{"formula": "cubic Ba8As4SeS", "sg": "F-43m", "xc": "r2SCAN+D3(BJ)", "remark": "doubtful: it includes the strain energy of another functional's geometry", "alloy formation enthalpy from the Fd-3m parent compounds Ba4As2S and Ba4As2Se [meV atom⁻¹]": 0.751}